At the DFT (r2SCAN) level, the 193Ir Mössbauer spectrum of monoclinic IrPt2Ge4 (C2/m, monoclinic) shows a quadrupole splitting (Ir) of 3.66 mm/s, a field gradient Vzz (Ir) of 21.8 ×10²¹ V/m² and a field gradient's asymmetry (Ir) of 0.75.